Computed values

Crystal & Space group & Functional & Remark & Formation enthalpy [eV/atom] \\
\hline
TaWNb$_2$C$_4$ & P3m1, trigonal & HSE06 & doubtful: it includes the strain energy of another functional's geometry & -0.21 \\